Simulation summary

4H-carborundum, carbon-site oxygen paired with carbon-site sulfur (OC–SC), 4H polytype, charge +1, spin 1/2, on the hexagonal site of C and the hexagonal site of C, about C1 symmetry, nucleus: Si with 1 O at 1.87 Å, 2 C at 1.88 to 1.89 Å, 1 Si at 2.39 Å and 1 S at 2.48 Å, 3.1 Å from the atom with the most spin
functional: r2SCAN on HSE06 geometries
remark: probably depends on the cell's size; sensitive to the k-mesh; rough, as it's sensitive to the k-mesh; the isotropic part lacks core polarization
isotropic hyperfine constant a(²⁹Si): -42.3 MHz
anisotropic ²⁹Si hyperfine constant b (A∥ = a + 2b): -5.93 MHz